DFT results

compound	space group	functional	density [g/cm³]	cohesive energy [eV/atom]
NbVO5	Pmn21	DFT (r2SCAN)	4.05	6.27